Calculated properties

Be1 Hg1 S2(110) surface in I-42d, S termination above HgBe, from the bulk band edges
functional: HSE06 hybrid DFT
electron affinity (EA): 3.97 eV